Computed values

Crystal	Symmetry	Case	Theory	Remark	C<sub>Q</sub>(¹¹⁵In) [MHz]	Voronoi spin population of the atom [electrons]
bixbyite In2O3	Ia-3	P on O's site, charge +2, spin 1/2, about C1 symmetry, nucleus: In with 4 O at 2.07 to 2.17 Å and 1 P at 2.36 Å, 2.36 Å from the atom with the most spin	DD-PBE0 on HSE06 geometries	this charge is never the stable one	-175	0.005